DFT-PBEsol gives MnNbAs$_2$ [P$\bar{3}$m1] a volume of 16 Å³ per atom.
rev-vdW-DF2 predicts that Pt$_2$Pd$_2$Se$_6$TeS [P1] has a volume of 23 Å³ per atom.
MACE-MPA-0 (machine-learned potential) predicts that Pd3Pt3Ga2 [Fmmm] has a volume of 15 Å³ per atom.
GFN1-xTB (tight binding) gives Si$_2$SnGe [P31m] a volume of 25 Å³ per atom.